Calculated properties

| compound | symmetry | case | method | remark | result |
|---|---|---|---|---|---|
| (11-20) trigonal barium metatantalate surface | P-31m | 8.0 Å film | DFT (r2SCAN) | - | mean distance to the nearest neighbour 2.004 Å; distance between the film's outermost nuclei 7.439 Å; shortest distance between two atoms 1.786 Å |
| (11-20) trigonal AuInSb surface | P3m1 | 8.1 Å film | HSEsol | doubtful: it includes the strain energy of another functional's geometry | surface energy 0.69 J/m² |
| (100) tetragonal Ge2ScY2 surface | P4/mbm | 14.5 Å film | hybrid DFT (HSE06) | doubtful: it includes the strain energy of another functional's geometry | surface energy 1.54 J/m² |
| Sc2Ag3 | I4/mmm | - | hybrid DFT (HSE06) | - | density of states within about 0.4 eV of the Fermi level 0.493 states/eV per atom |
| (100) tetragonal MoW4 surface | I4/m | 7.0 Å film | PBEsol+DMFT | - | largest lasting moment of a d shell in the paramagnet 0.102 μB; largest instantaneous moment of a d shell 1.768 μB; mass enhancement of the quasiparticles 1.036 |
| SnV | - | (10-11) thin film, about 8 Å thick, with In for the outermost Sn | DFT (r2SCAN) | doubtful | density of states within about 0.2 eV of the Fermi level 0.661 states/eV per atom; spin polarisation near the Fermi level 1.04 %; largest spin moment on one atom 2.366 μB |
| (101) tetragonal SeSiY2 surface | I4_1/amd | 10.3 Å film | hybrid DFT (HSE06) | doubtful: it includes the strain energy of another functional's geometry | surface energy 0.92 J/m² |
| CdZn5O6 | Pm | Y substituting for Zn (site 4 of 5), 1 in 10 | DFT (PBEsol) | - | substitution energy -3.65 eV |
| (110) tetragonal AuHfIn surface | I4/mmm | 7.2 Å film | SOGGA | - | calculated band gap 0.00 eV |
| (010) orthorhombic C2NiYb surface | Amm2 | 4.5 Å film | mBEEF | 4f levels left out | ionization potential 4.25 eV |
| (110) tetragonal AuCuHfTi surface | P4mm | 6.9 Å film | DFT-LDA | - | work function 4.13 eV |
| (001) orthorhombic InRh3 surface | Pmmn | 9.5 Å film | DFT (PBEsol) | - | work function 4.67 eV |
| tetragonal BaBiLa | I4/mmm | neutral lanthanum antisite on the barium site, 30-atom cell, from the pure elements | DFT (r2SCAN) | - | formation energy 0.58 eV |
| orthorhombic Al2In2Mo2Sc | Imm2 | - | MACE-MPA-0 (machine-learned potential) | - | transverse speed of sound in a polycrystal 2.839 km/s; elastic Debye temperature 357.5 K |
| (110) tetragonal BrILi2 surface | I-42d | 10.7 Å film | hybrid DFT (HSE06) | - | calculated smallest direct gap 5.569 eV |
| Ba2SrSeO6 | Fm-3m | H substituting for O, 1 in 24 | DFT (r2SCAN) | doubtful: a missing or small moment may come from starting with too little spin, or none | substitution energy 4.18 eV |